Computed values

When the gas-phase reaction Pt(C5H4CH3)(CH3)3 + PH$_{3}$ → Pt(CH$_{3}$)$_{3}$(PH$_{2}$) + C5H5CH3 (MeCpH: 1-methylcyclopentadiene) is calculated with transition-state theory with Eckart tunneling on PBE0-D3(BJ)//ωB97X-D3(BJ) (remark: the same calculation in ωB97M-V missed its lab check on rates), the decadic logarithm of the reaction rate constant in cm³ per molecule per second at 100 °C in the high-pressure limit is -23.3, the decadic logarithm of the reaction rate constant in cm³ per molecule per second at 200 °C in the high-pressure limit is -21.2, the decadic logarithm of the reaction rate constant in cm³ per molecule per second at 300 °C in the high-pressure limit is -19.9 and the decadic logarithm of the reaction rate constant in cm³ per molecule per second at 400 °C in the high-pressure limit is -18.9.
We ran LAK on r2SCAN geometries on a Ga atom (bonded to 4 O at 1.80 to 1.89 Å) (the highest in coupling of 3 such) in amorphous Ga-Zn oxide (Ga:Zn = 5:1) (defect-free, quenched sample 7) (remark: such values missed their lab check; a learned potential made the glass) and found that its ⁷¹Ga QCC (C_Q) is 30.1 MHz.
When Ba on Hf's site next to a vacancy of O in monoclinic HfO2 (P21/c) (on the O site with 3 Hf neighbours at a mean 2.08 Å, net spin 0 μB at charge +2 and 1 μB at charge +1) is calculated with HISS (remark: one charge is never the lowest (negative U); such values missed their lab check), the energy released on relaxing charge state +1 from the equilibrium geometry of charge state +2 to its own is 4.57 eV.
We ran DFT-PBEsol on wurtzite ZnS with Cd on 33.3% of the cation sites (stress-free, one quasi-random Zn32Cd16S48 cell) (remark: not checked against measurements) and found that its kt2 (electromechanical coupling) is 0.7 %.
We ran DFT-r2SCAN on the point defect N$_{\mathrm{i}}$ in zinc-blende GaAs (#216) (charge +1, Cs symmetry, local vibrational mode: the 2nd highest of 3) (remark: the structure may be metastable in r2SCAN) and found that its change in harmonic vibrational frequency on ¹⁵N labelling of the ¹⁴N atom of the defect is -19.4 cm-1.
When the 78 O atoms in amorphous Ga-Zn mixed oxide with a molar Ga-to-Zn ratio of 1:5 (quenched structure 5, no defects) is calculated with DFT-r2SCAN (remark: not checked against measurements; a learned potential made the glass), the average initial-state chemical shift in O 1s binding energy for the 3 atoms coordinated to 2 Ga and 1 Zn, with respect to the mean over all oxygen atoms is 0.14 eV, the average initial-state chemical shift in O 1s binding energy for the 16 atoms coordinated to 1 Ga and 2 Zn, with respect to the mean over all oxygen atoms is -0.20 eV, the average initial-state chemical shift in O 1s binding energy for the 23 atoms coordinated to 1 Ga and 3 Zn, with respect to the mean over all oxygen atoms is 0.26 eV and the average initial-state O 1s binding energy shift of the 31 atoms coordinated by 4 Zn, relative to the average over all O atoms is -0.08 eV.
We ran rev-vdW-DF2//r2SCAN+rVV10 on an otherwise bare amorphous Al$_{2}$O$_{3}$ slab carrying 7.2 adsorbed HCl per nm² (lateral cell area of 1.11 nm²) (remark: a rebuilt layer, which a real surface needn't reach; one patch of a glass that a learned potential made) and found that its surface-modification-induced change in vacuum level relative to the electrostatic potential at the slab center is 0.95 eV.
We ran r2SCAN+rVV10 on originally adsorbate-free β-Si$_{3}$N$_{4}$(10-10) with 1.5 × 10¹⁴ N atoms/cm² each replaced by 3 Br (lateral cell area of 1.32 nm²) (remark: a rebuilt layer, which a real surface needn't reach; from a provisional projection) and found that its mean ICOHP of the intact Si–N back bonds before modification, for surface Si bonded to 1 Br of the added atoms is -8.90 eV and its average Si-N back-bond ICOHP after surface modification (unbroken bonds, surface Si with 1 added Br) is -7.76 eV.
We ran r2SCAN+rVV10 on the etch step (*Ge)SiHF2 → *GeH + SiF2(g) (SiF2 leaving) on Ge(111):H (1 H per top Ge) (periodic slab with a lateral area of 1.25 nm²) (remark: its k-points omit Γ, so the gap may be too wide) and found that its E$_{LUMO}$ − E$_{vac}$ of the slab (after the step, any gaseous product desorbed) is -3.21 eV.
When the etch step (*O)SiF3 + HF(g) + NH3(g) → *OH + NH3(g) + SiF4(g) (HF breaking the last Si-O back bond, with NH3 as the proton's relay; once the site has reacted with 2 HF) on amorphous SiO$_{2}$ with 1.4 × 10¹⁴ free OH groups/cm² (at the Si atom initially coordinated to three F at 1.56, 1.57 and 1.58 Å and one O at 1.59 Å, breaking the 1.59 Å bond, 1.45 nm² supercell) is calculated with r2SCAN+rVV10 (remark: one patch of a glass that a learned potential made; one site of one small amorphous model; the surface is metastable, as it has a lower form), the position of the slab's highest filled level prior to reaction, with the vacuum level set to zero is -7.97 eV, the lowest unoccupied level of the slab relative to the vacuum level before reaction is -2.32 eV, the slab HOMO energy vs. vacuum after reaction, with any gas-phase product removed is -7.60 eV and the E$_{LUMO}$ − E$_{vac}$ of the slab (after the step, any gaseous product desorbed) is -1.95 eV.
We ran rev-vdW-DF2 with spin-orbit coupling on a bilayer of GaSe-type GaInS2 (S-Ga-In-S from the bottom) on ZrS2 in AbC AccA stacking (sites lettered from the bottom, anions in capitals, strained to a common lattice) (remark: not checked against measurements) and found that its E$_{VBM}$ − E$_{vac}$ (top-side vacuum, k at 0.17 of Γ→K) is -6.688 eV, its layer 1 contribution to the VBM (layers counted from the bottom) is 17 %, its layer 2 contribution to the VBM (layers counted from the bottom) is 83 %, its E$_{CBM}$(M) − E$_{vac}$ (top side) is -5.814 eV, its contribution of layer 1 from the bottom to the conduction band minimum is 99 % and its contribution of layer 2 from the bottom to the conduction band minimum is 1 %.
When the point defect Cd$_{\mathrm{Sn}}$ in rutile SnO$_{2}$ (#136) (overall spin moment 1 μB when the defect charge is -1, 0 μB when it is -2) is calculated with DD-r2SCAN + one-dimensional multiphonon theory with HSE06 coupling (remark: such values missed their lab check badly, and real capture can be far faster), the electron trapping cross-section at room temperature, direct multiphonon mechanism, trap charge -1 before capture is 3.9e-24 cm².
When aqueous Si-Si bond oxidation by H$_{2}$O$_{2}$ with added HCl in the SiHF$_{2}$-SiH$_{3}$ cluster used to model silicon (multi-step oxidation pathway, 3 extra explicit waters, 1 mol L⁻¹ pre-associated etchant) is calculated with LC-ωPBE-D3(BJ)/SMD//B3LYP-D4 (remark: this method missed its lab check), the Gibbs free energy of the reactant complex relative to the separated reactants at 25 °C is 22.0 kJ mol⁻¹, the Gibbs free energy of the intermediate (adduct) relative to the separated reactants at 25 °C is 47.9 kJ mol⁻¹, the Gibbs energy of the second transition state relative to the separated reactants (2 Si-O bonds form, Si-Si breaks, O-O breaks and H transfer, 25 °C) is 93.0 kJ/mol and the free energy of the product complex with respect to the isolated reactants at 25 °C is -527.4 kJ mol⁻¹.
When an O atom (neighbours Zn at 1.89 Å (which has 3 O), Zn at 1.96 Å (4 O), Zn at 2.00 Å (4 O), Zn at 2.10 Å (4 O); 2.46 Å from the defect) at an O vacancy (charge +2; the missing O was bonded to 1 In, 1 Ga and 2 Zn; nearest metals Ga at 1.9 Å, Zn at 2.3 Å, Zn at 2.3 Å, In at 2.8 Å and Zn at 3.4 Å) in amorphous In-Ga-Zn-O (In:Ga:Zn = 1:3:2) is calculated with DFT-r2SCAN (remark: such values missed their lab check; a learned potential made the glass), the ¹⁷O quadrupole coupling constant (C_Q) is 3.55 MHz and the quadrupole asymmetry parameter η is 0.38.
We ran DFT-r2SCAN on the point defect W$_{\mathrm{Si}}$ in 3C-SiC (#216) (overall spin moment 0 μB when the defect charge is +2, 1 μB when it is +1) (remark: this method missed its lab check) and found that its transition level ε(+2/+1) measured from the VBM is 0.82 eV and its transition level ε(+2/+1) measured down from the CBM is 0.90 eV.
When the aqueous cleavage of the Si-N bond of SiF3-N(SiH3)2 (a cluster model of silicon nitride) by HF (4 further explicit waters, etchant at 1 mol/L, associative path) is calculated with PBE0-D3(BJ)/SMD//B3LYP-D4 (remark: this method missed its lab check; in ωB97M-V/SMD it lies below a neighboring minimum, so is no barrier from that side), the Gibbs free energy difference ΔG at 25 °C of transition state 1 (Si-F formation accompanied by H transfer) with respect to the sum of the isolated reactants is 36.0 kJ mol⁻¹.
When the ligand transfer F* + SnCl4 → Cl* + SnFCl3, which hands Cl to a top Zr atom (originally bonded to 5 F and 3 O) on fluorinated monoclinic ZrO2(-111), with 18.0 F per nm² (1.33 nm² cell) is calculated with r2SCAN+rVV10 (remark: not checked against measurements; the starting site has a lower form; the surface is metastable, as it has a lower form), the ΔE$_{ads}$ before reaction (negative if bound) is -0.55 eV and the energy of the adsorbed product state with respect to the separated reactants is -0.06 eV.
When the Ta_3 cluster on W(110) with a 1/2 ML (2×1) O overlayer in threefold hollows (lowest-energy motif found, surface reactions not excluded) is calculated with RPBE (remark: the same calculation in r2SCAN+rVV10 missed its lab check; it reacts with the surface, and a lower structure may well be missing), the per-atom dissociation energy of the supported cluster into isolated adatoms is 1.20 eV, the energy per atom relative to the bulk metal is -0.13 eV and the per-atom atomization energy of the supported cluster, to free atoms and the bare surface is 7.61 eV.
When an O atom (neighbours Zn at 2.01 Å (which has 4 O), In at 2.13 Å (5 O), In at 2.16 Å (5 O), In at 2.23 Å (5 O); 2.6 Å from the defect) at an O vacancy holding two H (charge 0; as two H on metals; the missing O was bonded to 3 In and 1 Zn; nearest metals In at 2.0 Å, In at 2.1 Å, Zn at 2.5 Å, In at 2.6 Å and Zn at 3.2 Å) in amorphous In-Ga-Zn-O (In:Ga:Zn = 2:1:3) is calculated with DFT-r2SCAN (remark: such values missed their lab check; a learned potential made the glass), the ¹⁷O quadrupole coupling constant (C_Q) is -3.39 MHz and the quadrupole asymmetry parameter η is 0.33.
When a Zn atom (bonded to 3 O; 3.60 Å from the defect) at an O vacancy with one H 3.0 Å away (charge -1; as H on metal; the missing O was bonded to 2 In and 1 Zn; the metals nearest to the vacant site are In at 1.4 Å, In at 2.4 Å, Zn at 2.6 Å, Ga at 3.1 Å and In at 3.7 Å) in low-density amorphous InGaZnO$_{4}$ (4.75 g/cm³) is calculated with DFT-r2SCAN (remark: such values missed their lab check; a learned potential made the glass; metals trap two of the electrons, and in HSE06 such forms are almost never as stable as charge +1), the ⁶⁷Zn quadrupolar coupling constant C_Q is 46.9 MHz and the quadrupole asymmetry parameter η is 0.71.
When Au on Si's site next to interstitial Li in diamond cubic Si (Fd-3m) (charge -1, Cs but nearly C3v symmetry) is calculated with HSE06 at r2SCAN's lattice, the length of the Li–Au bond at the defect center in a supercell of 64 lattice sites with single-k-point sampling is 2.435 Å.
We ran r2SCAN molecular dynamics on the recoil ejection of AlBr from the surface of Br/Al(110) at a coverage of 2.2 atoms/nm² (outward momentum normal to the surface imparted to the entire AlBr moiety, attached via 7 Al–Al bonds with its Al lying 2.31 Å beneath the topmost atom, 0.90 nm² simulation cell, 0 K) (remark: this method missed its lab check on differences between elements' cohesive energies; the threshold for a recoil of one of its atoms alone could be quite different) and found that its critical recoil energy is 2.72 eV and its threshold recoil energy / frozen-atom removal energy is 1.12.
When bond cleavage in HCHO* yielding HCO* and H* on the (111) facet of Rh after preadsorption of 1.9 C5H4Et per nm² (simulation cell of 1.57 nm² in the surface plane) is calculated with RPBE//rev-vdW-DF2, the transition-state energy relative to the adsorbed reactant is 0.16 eV and the activation energy of the reverse reaction from the separately adsorbed products is 0.71 eV.
We ran DFT-r2SCAN on an O atom (bonded to 2 In and 1 Ga; 3.90 Å from the defect) at interstitial H (charge +1; as a hydroxyl; nearest metals Ga at 2.5 Å, Zn at 2.5 Å, Zn at 2.6 Å, In at 2.8 Å and Ga at 3.0 Å) in amorphous In-Ga-Zn oxide (In:Ga:Zn = 1:2:1) (remark: not checked against measurements; a learned potential made the glass; without the cell's charged background, about 0.2 eV higher per unit of positive charge; with the core hole its sign may differ) and found that its O 1s binding energy shift in the initial-state approximation, relative to the O mean in the pristine film is 0.00 eV and its defect-induced initial-state shift in the O 1s binding energy of the same atom is 0.03 eV.
When Ru(C6H6)(chd) adsorbed on Ru(10-15) precovered with 11.8 H per nm² (1.69 nm² cell, chd: 1,3-cyclohexadiene) is calculated with rev-vdW-DF2 (remark: an adsorbate's ring lies on the surface, and has nearly left its metal), the q$_{ads}$ (Bader) is -0.14 e.
We ran ωB97M-V//r2SCAN+rVV10 on the ligand transfer F* + BF2Cl → Cl* + BF3, which hands Cl to a top Li atom (originally bonded to 5 F) on (100) surface of LiF (lateral cell area of 1.18 nm²) (remark: r2SCAN+rVV10 missed its lab check on barriers; a lower path may exist; the product has a lower form; the saddle may be that of another motion) and found that its maximum energy climb along the path through desorption, from any state to a later one is 2.21 eV.
When a single Ru adatom on monolayer WS2 under 1.5% of biaxial tension is calculated with DFT-PBEsol (remark: the same calculation in r2SCAN+rVV10 missed its lab check on metal adatoms), the adatom adsorption energy, E$_{ads}$ = E(slab+atom) − E(slab) − E(atom) is -3.517 eV.
When a lattice B atom given an initial recoil energy in B1 N1 (hexagonal BN structure, bonded to 3 N, 192-atom cell at 0 K, at r2SCAN+rVV10's lattice, kicked about 3° off [11-20], 33° from pointing at a bonded neighbour, on a line that passes 0.1 Å from the B atom 2.5 Å ahead) is calculated with r2SCAN molecular dynamics, the largest single-atom E$_{kin}$ excluding the struck atom, following a recoil of 35.7 eV is 5.8 eV, the largest single-atom E$_{kin}$ excluding the struck atom, following a recoil of 42.8 eV is 8.5 eV, the largest single-atom E$_{kin}$ excluding the struck atom, following a recoil of 51.4 eV is 13.2 eV, the largest single-atom E$_{kin}$ excluding the struck atom, following a recoil of 61.6 eV is 19.6 eV, the largest single-atom E$_{kin}$ excluding the struck atom, following a recoil of 74 eV is 27.1 eV and the largest single-atom E$_{kin}$ excluding the struck atom, following a recoil of 81 eV is 32.0 eV.
We ran r2SCAN-D4/SMD//B3LYP-D4 on the aqueous reaction of H$_{3}$PO$_{4}$ with SiF$_{3}$–NHSiH$_{3}$ (a molecular model of silicon nitride) to cleave the Si–N linkage (no explicit water beyond the model, etchant concentration 1 mol·L⁻¹, associative mechanism) (remark: this method missed its lab check; ωB97M-V's Si-N barriers are far below those from measured etch rates) and found that its Gibbs energy of activation at 25 °C taken as the largest increase from the reactants or any preceding minimum is 34.4 kJ mol⁻¹ and its base-10 logarithm of the per-bond Eyring rate in s⁻¹ at 25 °C and an etchant concentration of 1 mol L⁻¹ is 6.8.
When a free-standing 0.81 nm thick (112) film of Pt2Si (I4/mmm) (4 atomic layers, 300 K, current along [1-10]) is calculated with RPBE on rescaled r2SCAN geometries (remark: not checked against measurements), the width-normalized ballistic conductance is 5.67 G₀/nm, the conductance per unit cross-section in the ballistic limit is 0.532 ×10¹⁵ S/m², the per-area ballistic conductance ratio (G/A)/(G/A)_bulk is 0.999 and the (σ/τ)/(σ/τ)_bulk at equal constant τ is 0.679.
When gaseous IrCp(C2H4)(CO) (name: carbonyl(cyclopentadienyl)(ethylene)iridium) is calculated with G0W0@ωB97X-D3(BJ)//ωB97X-D3(BJ) (remark: not checked against measurements), the electron binding energy of occupied level 13, numbered downward from the highest with degenerate levels taken together is 15.9 eV, the electron binding energy of occupied level 14, numbered downward from the highest with degenerate levels taken together is 18.0 eV, the electron binding energy of occupied level 15, numbered downward from the highest with degenerate levels taken together is 18.4 eV, the electron binding energy of occupied level 16, numbered downward from the highest with degenerate levels taken together is 18.4 eV, the electron binding energy of occupied level 17, numbered downward from the highest with degenerate levels taken together is 19.2 eV and the electron binding energy of occupied level 18, numbered downward from the highest with degenerate levels taken together is 23.0 eV.
When the point defect Pt$_{\mathrm{Ti}}$ in rutile TiO$_{2}$ (overall spin moment 1 μB when the defect charge is +1, 0 μB when it is 0) is calculated with HISS (remark: depends on the cell's size; such values missed their lab check), the vertical emission energy for radiative electron capture at charge state +1 is 2.05 eV and the vertical defect-to-conduction-band transition energy, initial charge 0 is 4.10 eV.